| Compound | Space group | Case | Method | Distance between Cl and its nearest neighbor Si in the +1 charge state [Å] | Cl dopant offset from the lattice site at q = +1 [Å] | Distance between Cl and its nearest neighbor Hf in the -1 charge state [Å] | Cl dopant offset from the lattice site at q = -1 [Å] |
|---|---|---|---|---|---|---|---|
| hafnium silicate | I4$_1$/amd | Cl-for-O substitution (ClO) | HSE | 2.06 | 0.15 | 2.38 | 0.24 |